First-principles data

Crystal; Symmetry; System; Method; Remark; Result
CInNb₂; R3̄m, rhombohedral; -; PBEsol; -; formation energy per atom -0.47 eV/atom
Se₄Sr₅Te; Immm, orthorhombic; [001] axis strained uniaxially by +2.4%; PET-OMat-S (machine-learned potential); -; "E_strain 3.128 meV atom⁻¹; uniaxial stress (tension positive) 1.293 GPa"
KPO3; R3m; -; PBEsol; -; "single-crystal elastic constant C13 4.03 GPa; single-crystal elastic constant C33 16.90 GPa; single-crystal elastic constant C44 3.84 GPa; Poisson's ratio νH in the Hill approximation 0.329; polycrystalline longitudinal elastic wave velocity vl 2.933 km/s; aggregate shear-wave velocity VS 1.482 km/s"
GaSe₂Y; Pm, monoclinic; -; PBEsol; -; "D_calc 6.145 g cm⁻³; mean NN distance 2.627 Å; lattice constant a 3.944 Å; length of lattice vector b 4.060 Å; c lattice constant 5.683 Å; lattice parameter β (conventional cell) 110.0 deg"
AgMoNb₂Ru₄; P4/mmm, tetragonal; -; HSE06; -; cell volume per atom 15.1 Å3/atom
As₂CdSi; P4̄m2, tetragonal; -; PBEsol; -; "single-crystal elastic constant C33 104.0 GPa; single-crystal elastic constant C44 35.48 GPa; Poisson's ratio νH in the Hill approximation 0.329; polycrystalline longitudinal elastic wave velocity vl 4.427 km/s; aggregate shear-wave velocity VS 2.235 km/s; Debye temperature derived from elastic moduli 259.0 K"
Ti2WRh3; P4/mmm; -; PBEsol; -; lowest zone-center optical phonon frequency (negative if imaginary) 73.44 cm-1
O₈Sn₃Ti; C222, orthorhombic; -; rigid-ion Morse (force field); -; "highest zone-center phonon frequency of the computed cell 869.4 cm-1; mixing energy relative to TiO₂ and SnO₂ in the I41/amd structure 7.075 meV atom⁻¹"
Cl₃InLi₂; Immm, orthorhombic; -; PBEsol; -; formation energy per atom -1.49 eV/atom
ZrV2N3; R32; -; PBEsol; -; room-temperature resistivity 68.7 μΩ-cm
Ag₂RhZr; I4/mmm, tetragonal; -; BEEF-vdW; -; lowest zone-center optical phonon frequency (negative if imaginary) 105.3 cm-1
O₇P₂Te₂; C2/m, monoclinic; -; r2SCAN+rVV10; -; formation energy per atom -1.14 eV/atom
Cd₃SSeTe; Cm, monoclinic; -; PBEsol; -; cell volume per atom 28.8 Å3/atom
CN₃Ta₄; Pm, monoclinic; -; PBEsol; without LO-TO splitting; top zone-centre optical mode 777 cm-1
Al₃AsInP₃; Pm, monoclinic; -; evGW0@r2SCAN; -; computed direct gap Eg,dir 2.628 eV
C₂HfV₂; R3̄m, rhombohedral; -; OFR2; -; cell volume per atom 11.5 Å3/atom